First-principles data

crystal	space group	system	functional	remark	result
elementary step SiH2Cl2* → SiH2Cl* + Cl* on the Co/Si-terminated CoSi(100) surface precovered by 3.2 Me-amd nm⁻²	-	1.56 nm² cell, Me-amd: N,N'-dimethylacetamidinate	harmonic transition-state theory on optB88-vdW//rev-vdW-DF2	the same calculation in rev-vdW-DF2 missed its lab check on clean surfaces' barriers; the layer has a lower arrangement that the search missed; any barrier to entering the layer is left out	log10 of the reaction probability per collision from the gas (300 °C, if the layer doesn't block it) -4.4
zinc monoxide (ZnO)	-	Li–N complex (Li_{i}–N_{O}), energetically preferred configuration in each charge state	DFT-r2SCAN	not checked against measurements	relaxation volume (charge 0) 5.6 Å³; slope of the formation energy with tensile biaxial strain in the (001) plane (charge 0) -48 meV/%; slope of the formation energy with tensile strain under uniaxial stress along [100] (charge 0, minimum over orientations) -15 meV/%; slope of the formation energy with tensile strain under uniaxial stress along [100] (charge 0, maximum over orientations) -9 meV/%
hydroxylated monoclinic HfO2(-111), with 2.3 terminal OH and 2.3 bridging OH per nm²	-	C atom (in C8H20N2OTa; bonded to 2 H, N and C; one of 2 alike) of the adsorbed product of the step O-Ta(NtBu)(NEt2)2* + H2O → O-Ta(NtBu)(NEt2)(OH)* + HNEt2 (earlier: Ta(NtBu)(NEt2)3 binds at O-H and loses NEt2 as HNEt2), coverage 0.76 per nm²	HSE06 ΔSCF on r2SCAN+rVV10 geometries	its lab check passed, but had no case like this; the product may have lower forms	core-level C 1s binding energy (from the vacuum level of the adsorbate-free surface, calibrated to one measured line) 291.05 eV
c-boron nitride	-	La on the B site, defects of charge +2, ignoring scattering from mobile carriers	PBEsol (partly with r2SCAN force constants) + T-matrix and Boltzmann transport	the same calculation in r2SCAN missed its lab check on dopants that give free carriers; the defect's scattering is probably a little low; from a small supercell, whose images affect the defect strongly	lattice thermal conductivity at 300 K (1e17 defects/cm³) 860 W/(m K); lattice thermal conductivity at 300 K (1e18 defects/cm³) 813 W/(m K); lattice thermal conductivity at 300 K (1e19 defects/cm³) 627 W/(m K); lattice thermal conductivity at 300 K (1e20 defects/cm³) 257 W/(m K)
alpha-aluminum(III) oxide	-	Y–Ga complex (Y_{Al}–Ga_{Al}), charge +1, spin 1/2, about C1 symmetry, nucleus: Ga with 5 O at 1.84 to 2.10 Å, part of the defect, 2.44 Å from the atom with the most spin	PBEsol on HSE06 geometries	-	quadrupole coupling eQVzz/h of ⁶⁹Ga 25.0 MHz; net spin on the atom (in its Voronoi cell) 0.000 electrons
hafnium zirconate (HfZrO4)	Pc	vacancy–La complex (V_{O}–La_{Hf}), polar orthorhombic phase, Hf and Zr in alternate (001) planes, charge +2, spin 1/2, on the O site with 2 Hf and 1 Zr at a mean 2.11 Å, about C1 symmetry, nucleus: Hf with 7 O at 2.01 to 2.24 Å, 2.2 Å from the atom with the most spin	r2SCAN on HSE06 geometries	the defect's images may have set the spin's place; the isotropic part lacks core polarization	isotropic ¹⁷⁷Hf hyperfine coupling a -20.9 MHz; axial ¹⁷⁷Hf hyperfine coupling b (A∥ = a + 2b) -0.70 MHz
F-43m BAs containing 5.7×10²⁰ cm⁻³ of C_As defects (1.56% of As sites)	-	periodic charge-neutral doping, pristine r2SCAN lattice constants	DFT-r2SCAN	not checked against measurements	change from spin-orbit coupling in the Fermi level's depth in the band (undoped host with as many holes in rigid bands) 0.062 eV
gallium mononitride (GaN)	-	Ta on the Ga site, charge +1, spin 1/2, about Cs symmetry, nucleus: N with 3 Ga at 1.97 to 1.98 Å and 1 Ta at 2.02 Å, 2.02 Å from the atom with the most spin	DFT-HSE06	-	net p spin on the atom (in its PAW sphere) 0.002 electrons
AlP (F-43m) with C on 1.56% of the Al sites (3.8×10²⁰ cm⁻³)	-	periodic array of neutral dopants, at the undoped r2SCAN lattice, no spin-orbit coupling	LAK on r2SCAN geometries	not checked against measurements; other states lie between the host-like edges	computed change in the band gap on doping (between the host-like band edges) -0.024 eV
rhombohedral lanthanum aluminium oxide	-	Al-site vacancy, μ_tot(q = +1) = 2 μB, μ_tot(q = 0) = 1 μB, q = 0 in a metastable atomic configuration	DFT-r2SCAN	the same atoms are lower as another defect; such values missed their lab check	effective phonon energy (charge +1, along the +1/0 configuration coordinate) 17 meV; relaxation energy (charge 0, from the geometry of charge +1) 0.98 eV; Huang Rhys factor (charge 0, from the geometry of charge +1) 29; effective phonon energy (charge 0, along the +1/0 configuration coordinate) 27 meV; emission width at 0 K (electron capture at charge +1) 0.48 eV
gaseous Rh(Me-amd)2	-	name: bis(N,N'-dimethylacetamidinato)rhodium	G0W0@ωB97X-D3(BJ)//ωB97X-D3(BJ)	not checked against measurements	binding energy of occupied level 31 (counted from the highest, with levels of like energy grouped) 26.1 eV; binding energy of occupied level 32 (counted from the highest, with levels of like energy grouped) 28.7 eV
uncovered (110) surface of GeO2 with the rutile structure	-	ordered monolayer of the carboxylic acid C5H10O2 (R-COOH → RCOO* + H*, R = butyl, H* on a surface anion), Γ = 2.8 molecules nm⁻², 1/cell	r2SCAN+rVV10 on rev-vdW-DF2 geometries	this kind of calculation missed its lab check; sensitive to the slab's thickness; such changes were mostly too negative	change in work function on coating (the step in the vacuum level, with no band bending) -2.53 eV